Within r²SCAN+rVV10, a full inhibitor layer of 3-hexyne (bound by hexyne → C6H9* + ½ H2) on clean Mo(110) surface (1.54 nm² cell, 3.3 molecules per nm²) is found to have a work function of 3.37 eV.
Within rev-vdW-DF2, adsorbed layer of O atoms on Al-terminated Al₃Ta(110) (1.4 nm² cell) (remark: the surface itself rearranges; may be far too high, as forms that rebuild the surface were set aside) is found to have a work function (21.5 per nm²) of 6.33 eV and a mean Bader charge per adsorbate (21.5 per nm²) of -1.61 e.
pseudomorphic Al on monolayer WSe2 (3 monolayers) was studied in r²SCAN+rVV10, where its work function equals 4.63 eV, its shortest distance from the first layer to substrate Se equals 2.99 Å, its Bader charge per atom of the first layer equals 0.07 e and its magnitude of the top layer's Hirshfeld spin moment per atom equals 0.00 μB.
a pseudomorphic Fe film on V(110) (2 monolayers) was studied in r²SCAN+rVV10 (remark: the program warned about an electronic state; the slab's magnetism may be an artefact), where its work function equals 4.64 eV, its shortest distance from the first layer to substrate V equals 2.50 Å, its Bader charge per atom of the first layer equals -0.26 e, its magnitude of the top layer's Hirshfeld spin moment per atom equals 2.97 μB and its top layer's d-band centre relative to the Fermi level equals -1.09 eV.